Simulation summary

| compound | symmetry | system | theory | result |
|---|---|---|---|---|
| Fe15Al4Ge4O32 | R3 | - | r²SCAN | formation energy per atom -1.89 eV/atom |
| wurtzite-derived beryllium silicon nitride | - | - | a learned potential, quasi-harmonic to first order, on a structure that the potential relaxed and DFT didn't | orientationally averaged coefficient of linear thermal expansion α at 300 K from a machine-learned interatomic potential 3.2 ppm/°C; average linear CTE (300–1000 K, MLIP) 5.6 ppm/°C; thermodynamic Grüneisen parameter at 300 K computed with a machine-learned interatomic potential 0.89; α_V K_T (300 K, ML potential) 2.23 MPa/K; a-axis CTE at 300 K (MLIP) 3.2 ppm/°C; linear thermal expansion coefficient along the b axis at 300 K from a machine-learned potential 3.5 ppm/°C |
| Ti2NbTc | Fm-3m | - | r²SCAN | bulk modulus B_0 147 GPa |
| Mn4Ir3Ga | I-4m2 | - | r²SCAN | formation energy per atom -0.38 eV/atom |
| Zn4SiN4 | P21/m | - | r²SCAN | magnetic moment per atom 0.00 Bohr magnetons per atom |
| pyrolusite (manganese dioxide) | - | - | a test of r2SCAN's magnetic order (no splitting calculated) | HSE06 mean altermagnetic band splitting 0.000 eV |
| Pd5Ag2Si3 | P-1 | - | r²SCAN | energy relative to the most stable decomposition products 34 meV per atom; DOS at E_F 0.18 per eV per atom |
| Ba4FeNbO8 | P21/c | (101) slab | r2SCAN+U | specific surface energy 0.69 J/m^2 |